1. substitutional hydrogen on an oxygen site, H_O, in amorphous indium gallium zinc oxide (In:Ga:Zn = 3:1:1), H bound to Zn/In at 1.75/1.85 Å, q = 0, no O closer to H than the one at 2.27 Å: r2SCAN (remark: a learned potential made the glass) Bader net charge on hydrogen -0.34 e
2. interstitial H in amorphous In-Zn oxide (In:Zn = 1:1), charge 0, with H bonded to Zn at 1.76 Å, Zn at 1.85 Å, and 2.41 Å from the nearest O: r2SCAN (remark: a learned potential made the glass) Bader net charge on hydrogen -0.17 e